VNbHf2O8F2 in Cm, monoclinic, at 4 GPa by DFT (r2SCAN) → density 5.894 g/cm3, ⟨d_NN⟩ 1.837 Å, minimum first-shell distance around Hf 2.001 Å, ΔV/V -17.50 %